[PET-OMAD-S (machine-learned potential)] trigonal NaCu2LaP2 (sodium copper lanthanum phosphide) (space group P-3m1): frequency of the lowest Γ-point optical mode (negative values denote imaginary frequencies) = 102.0 cm^-1
[PET-OMat-S (machine-learned potential)] rhombohedral In13C2 (indium carbide) (space group R-3m): frequency of the lowest Γ-point optical mode (negative values denote imaginary frequencies) = 21.94 cm^-1